hybrid DFT (HSE06) gives C on Al's site in α-Al2O3 (R-3c) (charge 0, spin 1/2, about C3 symmetry, nucleus: Al with 6 O at 1.86 to 1.96 Å, 5.72 Å from the atom with the most spin, mean of 3 alike) (remark: the isotropic part lacks core polarization) a principal ²⁷Al hyperfine value (smallest in size) of 1.86 MHz, a principal ²⁷Al hyperfine value (middle in size) of 1.87 MHz and a principal ²⁷Al hyperfine value (largest in size) of 2.50 MHz.